Al₂O₃ on a 4H-SiC(0001) substrate, O atom (bonded to 4 Al at 1.85 to 2.27 Å; 2.4 Å from the defect's centre; 2.2 Å into the amorphous Al2O3 from the interface at the C face (000-1) of 4H-SiC) at an O vacancy (charge +2; 2.1 Å into the amorphous Al2O3 from the interface at the C face (000-1) of 4H-SiC) in a stack | HSE06 ΔSCF (remark: atoms' shifts narrowly missed their lab check; one small model of the interface; includes a wider rearrangement of the stack) | O 1s BE shift vs. the same atom without the defect 1.64 eV
amorphous multicomponent oxide with In, Ga and Zn cations in a mole ratio of 2:3:1, O atom (neighbours Ga at 1.80 Å (which has 4 O), Ga at 1.92 Å (4 O), In at 2.21 Å (6 O); 3.4 Å from the defect) at an O vacancy holding one H (charge +1; as H on metal; the missing O was bonded to 1 In and 2 Ga; nearest metals Ga at 1.6 Å, In at 2.5 Å, Ga at 2.8 Å, Ga at 2.8 Å and In at 3.2 Å) | r2SCAN ΔSCF (remark: not checked against measurements; a learned potential made the glass; includes a lasting rearrangement of the glass; without the cell's charged background, about 0.2 eV higher per unit of positive charge) | O 1s core-level binding energy shift relative to the O average in the defect-free film 0.02 eV
amorphous In-Ga mixed oxide with a molar In-to-Ga ratio of 2:1, O atom (neighbours Ga at 1.99 Å (which has 6 O), In at 2.22 Å (4 O), In at 2.23 Å (6 O), In at 2.36 Å (4 O); 2.64 Å from the defect) at interstitial H (charge -1; as H on metal; nearest metals In at 1.8 Å, In at 2.0 Å, Ga at 2.4 Å, Ga at 3.3 Å and Ga at 3.6 Å) | LAK ΔSCF on r2SCAN geometries (remark: not checked against measurements; a learned potential made the glass; usually not the lowest form at this charge; without the cell's charged background, about 0.2 eV higher per unit of positive charge) | O 1s core-level binding energy shift relative to the O average in the defect-free film -0.75 eV
amorphous In-Zn mixed oxide with a molar In-to-Zn ratio of 1:2, O atom (neighbours Zn at 1.96 Å (which has 4 O), Zn at 1.98 Å (4 O), In at 2.14 Å (5 O), In at 2.46 Å (5 O); 3.73 Å from the defect) at an O vacancy (charge +2; the missing O was bonded to 5 Zn; nearest metals Zn at 2.0 Å, Zn at 2.1 Å, Zn at 2.1 Å, Zn at 2.5 Å and Zn at 2.5 Å) | r2SCAN ΔSCF (remark: not checked against measurements; a learned potential made the glass; includes a lasting rearrangement of the glass; without the cell's charged background, about 0.2 eV higher per unit of positive charge) | O 1s core-level binding energy shift relative to the O average in the defect-free film -0.03 eV
metal-insulator-metal stack (amorphous Ta₂O₅, TiN(001) electrodes, O excess of 5.2 atoms/nm²), O atom (bonded to 1 Ti at 1.84 Å and 1 Ta at 1.92 Å with an angle of 153°; 3.5 Å from the defect's centre; 2.0 Å into the amorphous Ta2O5 from the electrode's outer plane) at interstitial H (2.4 Å into the amorphous Ta2O5 from the electrode's outer plane) in a stack | LAK ΔSCF on r2SCAN geometries (remark: atoms' shifts narrowly missed their lab check; one small model of the interface; the shift's zero is unsure by a few tenths of an eV) | ΔEB(O 1s) relative to the mean EB 3 to 5.5 Å from the metal in amorphous Ta₂O₅ without the defect -0.37 eV
amorphous In-Ga-Zn oxide (In:Ga:Zn = 2:1:1), O atom (of a hydroxyl; neighbours Ga at 1.91 Å (which has 5 O), Zn at 2.15 Å (4 O); H at 0.977 Å; 0.98 Å from the defect) at interstitial H (charge -1; as a hydroxyl; nearest metals Ga at 2.4 Å, In at 2.5 Å, Ga at 2.7 Å, Zn at 2.7 Å and In at 2.7 Å) | r2SCAN ΔSCF (remark: a learned potential made the glass; metals trap two of the electrons, and in HSE06 such forms are almost never as stable as charge +1; includes a lasting rearrangement of the glass; without the cell's charged background, about 0.2 eV higher per unit of positive charge) | O 1s core-level binding energy shift relative to the O average in the defect-free film 0.61 eV
(0001)-oriented hexagonal La₂O₃ with a hydroxylated surface carrying 10.0 OH sites per nm², surface O atom (bonded to 2 H and 2 La; donating 2 H bonds to O; 0.3 Å above the adsorbate-free surface's top heavy atom) beside reacted HBr (split into Br (on La) and H (on O)), adsorbate coverage of 0.83 per nm² | PBEsol ΔSCF on r2SCAN+rVV10 geometries (remark: its lab check passed, but had no case like this; one of several forms of this termination; the surface is metastable, as it has a lower form; the substrate's O line converged slowly; other products may be lower; a little less sure, as it converged slowly) | O 1s relative binding energy (substrate line set to zero) 3.75 eV
amorphous InGaZnO₄ capped with amorphous SiO₂, O atom (bonded to 1 Si at 1.59 Å and 1 Zn at 1.88 Å with an angle of 134°; 1.7 Å from the defect's centre; 0.7 Å into the amorphous InGaZnO4 from the interface) at interstitial H (charge +1; 2.5 Å into the amorphous InGaZnO4 from the interface) in a stack | r2SCAN ΔSCF on HSE06 geometries (remark: atoms' shifts narrowly missed their lab check; one small model of the interface) | O 1s binding energy shift relative to the average inside the defect-free amorphous InGaZnO₄ 0.57 eV
clean, distorted cubic TaN(100) surface, O atom (bonded to C and Ti, and to Ta of the surface; one of 4 alike) of intact adsorbed Ti(OiPr)4, adsorbate coverage of 0.65 per nm² | r2SCAN ΔSCF on r2SCAN+rVV10 geometries (remark: not checked against measurements; the thin slab distorts; the surface is metastable, as it has a lower form; the slab is probably too thin, so it may be 0.4 eV off; the hole is probably overscreened in this small cell) | core-level O 1s binding-energy shift (relative to O bonded to C and Ti in gaseous Ti(OiPr)4, after adding the adsorbate-free surface's work function) -0.88 eV | final-state (screening) part of the O 1s shift (relative to O bonded to C and Ti in gaseous Ti(OiPr)4, after adding the adsorbate-free surface's work function) -1.79 eV
amorphous In-Zn mixed oxide with a molar In-to-Zn ratio of 1:1, O atom (neighbours Zn at 1.90 Å (which has 4 O), Zn at 1.91 Å (4 O), Zn at 1.94 Å (4 O), Zn at 2.36 Å (5 O)), defect-free, melt-quenched sample 5 | HSE06 ΔSCF on r2SCAN geometries (remark: not checked against measurements; a learned potential made the glass) | O 1s core-level binding energy shift relative to the O average in the defect-free film -0.51 eV
Al₂O₃ on the In-terminated InP(001) surface, O atom (bonded to 1 P at 1.54 Å and 1 Al at 1.79 Å with an angle of 119°; bonded to the added P; 0.7 Å into the amorphous Al2O3 from the interface) at P on In's site (charge +2; 0.4 Å into the InP from the interface) in a stack | r2SCAN ΔSCF on HSE06 geometries (remark: atoms' shifts narrowly missed their lab check; one small model of the interface; includes a wider rearrangement of the stack; atoms move off their sites) | O 1s binding energy shift relative to the average inside the defect-free amorphous Al₂O₃ 1.71 eV
amorphous multicomponent oxide with In, Ga and Zn cations in a mole ratio of 1:1:2, O atom (of a hydroxyl; neighbours Zn at 2.00 Å (which has 4 O), Zn at 2.05 Å (3 O), Zn at 2.05 Å (6 O); H at 0.980 Å; 0.98 Å from the defect) at interstitial H (charge -1; as a hydroxyl; nearest metals Zn at 2.5 Å, Zn at 2.5 Å, Zn at 2.7 Å, Ga at 2.8 Å and In at 3.1 Å) | HSE06 ΔSCF on r2SCAN geometries (remark: a learned potential made the glass; it may ionize in a larger cell; metals trap two of the electrons, and in HSE06 such forms are almost never as stable as charge +1; includes a lasting rearrangement of the glass; without the cell's charged background, about 0.2 eV higher per unit of positive charge) | O 1s core-level binding energy shift relative to the O average in the defect-free film 0.69 eV
clean monoclinic HfO₂(1̄11) slab, O atom (bonded to C; one of 3 alike) of intact adsorbed dicobalt hexacarbonyl tert-butylacetylene, adsorbate coverage of 0.76 per nm² | PBEsol ΔSCF on r2SCAN+rVV10 geometries (remark: not checked against measurements; at best metastable, as a reacted form is lower; less sure, as electrons probably drifted into a level that the hole pulls down) | core-level O 1s binding-energy shift (relative to O bonded to C in gaseous CCTBA) -1.36 eV
amorphous Ga-Zn mixed oxide with a molar Ga-to-Zn ratio of 5:1, O atom (neighbours Ga at 1.83 Å (which has 4 O), Ga at 1.88 Å (4 O), Ga at 1.99 Å (6 O); 2.36 Å from the defect) at interstitial H (charge -1; as H on metal; nearest metals Zn at 1.6 Å, Ga at 1.7 Å, Ga at 3.0 Å, Ga at 3.1 Å and Ga at 3.6 Å) | HSE06 ΔSCF on r2SCAN geometries (remark: not checked against measurements; a learned potential made the glass; usually not the lowest form at this charge; without the cell's charged background, about 0.2 eV higher per unit of positive charge) | O 1s core-level binding energy shift relative to the O average in the defect-free film -0.41 eV
4H-SiC (P63mc), Si on C's site next to interstitial O, 4H polytype, charge -2, on the C site with 4 Si at 1.88 to 1.90 Å, atom: O with 4 Si at 1.74 to 2.21 Å, part of the defect | HSE06 ΔSCF on r2SCAN geometries (remark: such values missed their lab check) | O 1s core-level shift with respect to O_C in the +2 charge state -5.54 eV
amorphous multicomponent oxide with In, Ga and Zn cations in a mole ratio of 2:1:2, hydroxyl's O at interstitial H (charge -1; with two electrons trapped on metals) | r2SCAN ΔSCF (remark: a learned potential made the glass; without the cell's charged background, about 0.2 eV higher per unit of positive charge; most sites may ionize in a larger cell; some sites aren't minima in HSE06; most sites include a lasting rearrangement of the glass; most sites are probably less stable than at charge +1) | mean core-level binding-energy shift ΔEB of O 1s (6 sites bonded to 1 In and 2 Zn, zero at the O average of the defect-free film) 1.01 eV
amorphous Ga-Zn mixed oxide with a molar Ga-to-Zn ratio of 1:1, O atom (of a hydroxyl; neighbours Zn at 1.94 Å (which has 4 O), Zn at 2.05 Å (6 O); H at 0.975 Å; 0.97 Å from the defect) at interstitial H (charge -1; as a hydroxyl; nearest metals Zn at 2.2 Å, Zn at 2.5 Å, Ga at 2.7 Å, Ga at 2.8 Å and Ga at 3.0 Å) | r2SCAN ΔSCF (remark: a learned potential made the glass; metals trap two of the electrons; without the cell's charged background, about 0.2 eV higher per unit of positive charge) | O 1s core-level binding energy shift relative to the O average in the defect-free film 0.50 eV
HfO₂/SiO₂ bilayer on (001)-oriented Si₀.₅Ge₀.₅ epitaxially strained to the Si lattice, O atom (bonded to 1 Si at 1.59 Å and 1 Hf at 2.01 Å with an angle of 160°; 0.1 Å into the amorphous HfO2 from the SiO2/HfO2 interface nearest the channel's lower face) in a stack | r2SCAN ΔSCF on HSE06 geometries (remark: atoms' shifts narrowly missed their lab check; one small model of the interface; the alloy is an ordered stand-in; includes this model's interface dipole) | O 1s CLS (ref. mean BE inside a-SiO₂ on the upper channel surface) -1.03 eV
amorphous In-Ga-Zn oxide (In:Ga:Zn = 2:1:3), O atom (neighbours Zn at 1.92 Å (which has 4 O), Zn at 2.01 Å (5 O), In at 2.03 Å (6 O), In at 2.54 Å (5 O)), defect-free, quenched sample 4 | HSE06 ΔSCF on r2SCAN geometries (remark: not checked against measurements; a learned potential made the glass) | O 1s core-level binding energy shift relative to the O average in the defect-free film -0.36 eV
o-Hf₀.₅Zr₀.₅O₂ layer with TiN(111) contacts on both sides and a surplus of 5.6 O atoms per nm², O atom (bonded to 2 Hf at 1.99 to 2.11 Å and 2 Zr at 2.14 to 2.82 Å; 3.3 Å from the defect's centre; 3.9 Å into the orthorhombic Hf0.5Zr0.5O2 from the electrode's outer plane that the polarization points towards) at N on O's site (1.5 Å outside the electrode's outer plane that the polarization points towards) in a stack | r2SCAN ΔSCF (remark: atoms' shifts narrowly missed their lab check; one small model of the interface; the oxide has a head-to-head domain wall; the shift's zero is unsure by a few tenths of an eV) | O 1s CLS referenced to the mean line 3 to 5.5 Å from the electrode in the orthorhombic Hf₀.₅Zr₀.₅O₂ without the defect -0.32 eV
amorphous In-Ga-Zn oxide (In:Ga:Zn = 1:2:1), O atom (of a hydroxyl; neighbours In at 2.17 Å (which has 5 O), In at 2.26 Å (6 O), Zn at 2.26 Å (5 O); H at 0.971 Å; 0.97 Å from the defect) at interstitial H (charge +1; as a hydroxyl; nearest metals In at 2.6 Å, Zn at 2.7 Å, In at 2.8 Å, Zn at 2.9 Å and In at 3.0 Å) | HSE06 ΔSCF on r2SCAN geometries (remark: a learned potential made the glass; without the cell's charged background, about 0.2 eV higher per unit of positive charge) | O 1s core-level binding energy shift relative to the O average in the defect-free film 1.59 eV
amorphous Al₂O₃ capped with amorphous ZrO₂, O atom (bonded to 3 Zr at 2.07 to 2.24 Å; 2.3 Å from the defect's centre; 4.7 Å into the amorphous ZrO2 from the other interface) at an O vacancy (charge +2; 5.5 Å into the amorphous ZrO2 from the interface) in a stack | HSE06 ΔSCF (remark: atoms' shifts narrowly missed their lab check; one small model of the interface; includes a wider rearrangement of the stack) | O 1s binding energy shift relative to the average inside the defect-free amorphous ZrO₂ 0.46 eV
amorphous Ga-Zn mixed oxide with a molar Ga-to-Zn ratio of 2:1, O atom (of a hydroxyl; neighbours Zn at 2.03 Å (which has 4 O), Ga at 2.09 Å (5 O), Zn at 2.09 Å (4 O); H at 0.973 Å; 0.97 Å from the defect) at interstitial H (charge +1; as a hydroxyl; nearest metals Ga at 2.3 Å, Zn at 2.5 Å, Zn at 2.5 Å, Ga at 2.9 Å and Ga at 3.1 Å) | LAK ΔSCF on r2SCAN geometries (remark: a learned potential made the glass; without the cell's charged background, about 0.2 eV higher per unit of positive charge) | O 1s core-level binding energy shift relative to the O average in the defect-free film 1.95 eV
HfO₂ on Si(110) with an interfacial SiO₂ layer, O atom (bonded to 3 Hf at 2.01 to 2.21 Å; 2.9 Å from the defect's centre; 2.9 Å into the amorphous HfO2 from the SiO2/HfO2 interface nearest the channel's upper face) at an O vacancy (charge 0; 3.5 Å into the amorphous HfO2 from the SiO2/HfO2 interface nearest the channel's upper face) in a stack | PBEsol ΔSCF on HSE06 geometries (remark: atoms' shifts narrowly missed their lab check; one small model of the interface; includes this model's interface dipole; not converged with the cell's size) | O 1s CLS vs. the average BE in the interior of the defect-free a-SiO₂ layer atop the channel -1.75 eV | initial-state part of the O 1s shift relative to the mean line inside the amorphous SiO₂ on the channel's upper face without the defect -0.36 eV